At the HSE06 level, NaSSeY [R3m] shows a theoretical VBM–CBM gap of 2.88 eV.